First-principles data

EAM (force field) run on L10 NiCu (space group P4/mmm, No. 123) finished: lowest optical phonon at the zone centre (negative if imaginary) = 197.4 cm⁻¹
MACE-MPA-0 (machine-learned potential) run on Zr2HfCN2 (space group I4/mmm, No. 139) finished: lowest optical phonon at the zone centre (negative if imaginary) = 136.3 cm⁻¹
MACE-MPA-0 (machine-learned potential) run on PtNi3GeSi3 (space group Pm, No. 6) finished: lowest optical phonon at the zone centre (negative if imaginary) = 87.85 cm⁻¹
r2SCAN run on tetrataenite (NiFe) finished: lowest optical phonon at the zone centre (negative if imaginary) = 209.3 cm⁻¹
PBEsol run on Sc2InAl2N5 (space group R-3m, No. 166), +2% [0001] uniaxial strain finished: lowest optical phonon at the zone centre (negative if imaginary) = 104.4 cm⁻¹
PBEsol run on LiNbO3 (space group Amm2, No. 38) finished: lowest optical phonon at the zone centre (negative if imaginary) = -147.0 cm⁻¹, mean electronic relative permittivity = 4.926; vs measured: LiNbO3 (R3c): electronic permittivity = 4.5 (single crystal, at 1060 nm, square of refractive index at 1.06 um)
PBEsol run on Ba3SnTi2O9 (space group Cmmm) finished: lowest optical phonon at the zone centre (negative if imaginary) = -229.0 cm⁻¹, mean electronic relative permittivity = 5.787, long-wavelength refractive index (mean over directions) = 2.406
PBE run on ZrHfO4 (space group P-4m2, No. 115), biaxially strained by +1% in the (001) plane (remark: doubtful) finished: lowest optical phonon at the zone centre (negative if imaginary) = 24.00 cm⁻¹
PBEsol run on WC-type NbN, biaxially strained by -1% in the (0001) plane finished: lowest optical phonon at the zone centre (negative if imaginary) = 537.8 cm⁻¹
rev-vdW-DF2 run on SbBN2 (space group P-3m1, No. 164) finished: lowest optical phonon at the zone centre (negative if imaginary) = 10.57 cm⁻¹
GFN1-xTB (tight binding) run on SiGe2C (space group P-4m2, No. 115), [100] axis strained by +1.5%, remaining dimensions unchanged finished: lowest optical phonon at the zone centre (negative if imaginary) = 86.46 cm⁻¹
CHGNet 0.3.0+D3(BJ) (machine-learned potential) run on HfSnO4 (space group Cmmm, No. 65), biaxially strained by +1.6% in the (001) plane finished: lowest optical phonon at the zone centre (negative if imaginary) = 102.4 cm⁻¹